Simulation summary

compound	symmetry	system	method	calculated band gap [eV]
TiSiO4	No. 82	ε_biax = +1.5% in the (001) plane	HSE06	5.79